When NaYSeTe [No. 24] (biaxially strained by -0.8% in the (001) plane) is calculated with GGA-PBEsol (remark: doubtful: it relaxed to a cell whose proportions differ from the given one's by over 8%; without LO-TO splitting), the maximum zone-center phonon frequency (no LO-TO splitting) is 233 1/cm.

When BaSrCa2O2Te2 [No. 156] (biaxially strained by +2.4% in the (0001) plane) is calculated with r²SCAN (remark: without LO-TO splitting), the maximum zone-center phonon frequency (no LO-TO splitting) is 555 1/cm.

When Ca2Hf3O8 [C2/m] is calculated with MACE-MPA-0 (machine-learned potential) (remark: without LO-TO splitting), the maximum zone-center phonon frequency (no LO-TO splitting) is 633 1/cm.

We ran MACE-MPA-0 (machine-learned potential) on Zn2HgSe3 [No. 24] (remark: without LO-TO splitting) and found that its maximum zone-center phonon frequency (no LO-TO splitting) is 196 1/cm.